Calculated properties

* CrAu2 in Pnma, at 12 GPa: PBEsol longest Au bond length in the first coordination shell 2.822 angstrom, dilatation ΔV/V -6.538 %
* Au$_{2}$SnH$_{8}$ in P$\bar{1}$: r2SCAN+D3(BJ) longest Au bond length in the first coordination shell 2.009 angstrom
* YAu2Zn5 in Immm, -1.5% biaxial strain in the (001) plane: r²SCAN longest Au bond length in the first coordination shell 2.676 angstrom, ε$_{zz}$ (z normal to the (001) plane) 1.533 %
* Au7In2Ga2 in C2/m, at 15 GPa: PBEsol longest Au bond length in the first coordination shell 3.122 angstrom, dilatation ΔV/V -13.93 %
* Au$_{5}$Cr in C2/m, +2% [001] uniaxial strain: PBEsol longest Au bond length in the first coordination shell 2.906 angstrom, strain averaged over the two transverse directions -0.708 %
* AuLaCaSSe$_{2}$ in Cmcm, at a pressure of 2 GPa: r²SCAN longest Au bond length in the first coordination shell 2.592 angstrom, dilatation ΔV/V -3.377 %
* Ir$_{2}$Au$_{3}$PtFe$_{2}$ in Pmmm, ε$_{biax}$ = +1.6% in the (010) plane: PBEsol longest Au bond length in the first coordination shell 2.806 angstrom, ε$_{zz}$ (z normal to the (010) plane) -2.098 %
* Mg2Pd5Ag3Au2 in Cm, at 5 GPa: r²SCAN longest Au bond length in the first coordination shell 2.829 angstrom, dilatation ΔV/V -3.368 %